r2SCAN-L run on MnIr2Ga in P4/mmm (remark: doubtful: it includes the strain energy of another functional's geometry) finished: formation energy = -0.4 eV/atom
AK13 run on ordered Mg0.5Hg0.5F2 in P4/mmm (remark: doubtful) finished: hole mass (harmonic mean over directions) = 2.863 m_e
PBEsol run on Sr2Ru4Ge2AsP in Amm2 finished: volume = 18 Å³/atom
r2SCAN run on InAl3P2Sb2 in Cm finished: lowest optical phonon at the zone centre (negative if imaginary) = 55.95 cm⁻¹
r2SCAN+D4 run on MgHg2Te3 in Cmc21 (remark: without LO-TO splitting) finished: highest zone-center phonon = 253 cm-1
r2SCAN run on ordered MgSe0.5Te0.5 in I-42d finished: volume = 30 Å³/atom
PBEsol run on In2Ga2NAs3 in Cm finished: formation energy = -0.1 eV/atom
PBEsol run on BeHgS2 in Cm finished: lowest optical phonon at the zone centre (negative if imaginary) = 23.81 cm⁻¹
r2SCAN run on MgMn2Zn4O7 in R3m, on the lattice of MgCd2Zn4O7 finished: density of states within about 0.4 eV of the Fermi level = 0.068 states/eV per atom, spin polarisation near the Fermi level = 90.05 %, largest spin moment on one atom = 4.220 μB
r2SCAN+rVV10 run on SnPb3Se2Te2 in R3m finished: volume = 31 Å³/atom
PET-OMat-S (machine-learned potential) run on Ta2VRh in P4/mmm finished: formation energy = -0.3 eV/atom
B3LYP run on Ag2CdGeS4 in I-42m, +2% uniaxial strain along [100], other dimensions held finished: theoretical band gap = 1.9 eV [measured: unstrained Ag2CdGeS4 (orthorhombic, Pna2_1, Pna21): band gap 2.32 eV]
optB88-vdW run on AgAuAl2Se4 in I-4, on the lattice of AgAuGa2Se4 finished: theoretical smallest direct gap = 0.627 eV
BEEF-vdW run on GaAl3P3Sb in Amm2 (remark: without LO-TO splitting) finished: highest zone-center phonon = 403 cm-1
SCAN run on Pb2MgS3 in P-3m1 finished: theoretical smallest direct gap = 1.169 eV
SCAN+rVV10 run on SrCaW2O8 in I-4 (remark: doubtful) finished: hole mass (harmonic mean over directions) = 2.257 m_e